Crystal  Space group  Theory  Formation enthalpy [eV/atom]
H4N2V5  I4/mmm  PBE  -0.53
K3Nb3O13Si2  P-62m  r2SCAN+rVV10  -2.90